Formula; Case; Theory; Remark; Smallest bond length d(Rh–Rh) [Å]; Longest Rh–Rh bond length [Å]; Rh–Cl(ads) bond length [Å]
bare Rh(111); "surface Rh atom (bonded to 9 Rh, and to Cl of the adsorbate; level with the adsorbate-free surface's top heavy atom; one of 5 alike) beside reacted GaCl3 (split into ClGa (on Rh) and 2 × Cl (on Rh)), coverage 1.01 per nm²"; r2SCAN+rVV10; other products may be lower; 2.62; 2.77; 2.42